First-principles data

[HISS] monoclinic Nb₂W₅Mo₅ (C2/m, monoclinic), Re_W defect (next to 3 Mo, 2 Nb and 3 W), 6.67% Re doping: average DOS within approximately ±0.4 eV of the Fermi level = 0.332 states/eV per atom
[AM05] cubic MoFe₄Pt (F-43m, cubic), Pb_Mo defect, 1 out of 4 (remark: doubtful): average DOS within approximately ±0.4 eV of the Fermi level = 0.931 states/eV per atom, spin polarization around the Fermi energy = -12.46 %, total magnetic moment per cell = 31.45 Bohr magnetons, maximum atom-resolved spin moment = 2.097 Bohr magnetons
[BEEF-vdW] Nb3Au2 (I4/mmm), Ir substituting for Au, 10% Ir: average DOS within approximately ±0.4 eV of the Fermi level = 0.712 states/eV per atom
[DFT (r2SCAN)] Ti2Co3Sn2 (R3m), Ni substituting for Co (site 3 of 3), 1 in 12: average DOS within approximately ±0.4 eV of the Fermi level = 0.506 states/eV per atom, spin polarization around the Fermi energy = 34.01 %, total magnetic moment per cell = 5.016 Bohr magnetons, maximum atom-resolved spin moment = 1.231 Bohr magnetons